First-principles data

According to HSE06, the point defect V_Zn in orthorhombic ZnGaAlO4 in Imma, #74 has a double acceptor level (-1/-2) above E_v of 1.60 eV and a double acceptor level (-1/-2) below E_c of 3.50 eV.